DFT results

Gold incorporated on the platinum sublattice (6-fold site) in KPt<sub>2</sub>Se<sub>3</sub> [R-3m] (1 in every 8 substituted) was studied in DFT (PBE) (remark: doubtful), where its energy of substitution equals 1.50 eV.
Within DFT (PBEsol), Ga substituting for Ge (site 1 of 3) in Ge3Si7 [Cm] (1 in 9) is found to have an energy of substitution of 0.54 eV.
Within revPBE, bismuth incorporated on the tin sublattice in SnSeO<sub>4</sub> [Pnma] (1 in every 4 substituted) (remark: doubtful: it includes the strain energy of another functional's geometry) is found to have an energy of substitution of 0.97 eV.
Chlorine incorporated on the sulfur sublattice (next to 1 Mo and 2 W) in TaWMo<sub>2</sub>S<sub>8</sub> [Pmm2] (1 in every 16 substituted) was studied in r²SCAN+rVV10, where its energy of substitution equals 0.75 eV.
Tin incorporated on the niobium sublattice in NbVO<sub>5</sub> [Cm] (1 in every 4 substituted) was studied in r²SCAN+rVV10, where its energy of substitution equals 6.34 eV.
Within DFT-LDA, phosphorus incorporated on the selenium sublattice in Sn<sub>2</sub>SeO<sub>3</sub> [R-3m] (1 in every 4 substituted) (remark: doubtful: it includes the strain energy of another functional's geometry) is found to have an energy of substitution of 2.33 eV.
Within MACE-MPA-0 (machine-learned potential), aluminum incorporated on the tin sublattice in ZrSnTe<sub>4</sub> [P-3m1] (1 in every 4 substituted) (remark: doubtful: it includes the strain energy of another functional's geometry) is found to have an energy of substitution of -0.59 eV.
Bi substituting for Ti in TiSnSe4 [P3m1] (1 in 4) was studied in DFT-LDA (remark: doubtful: it includes the strain energy of another functional's geometry), where its energy of substitution equals 2.83 eV.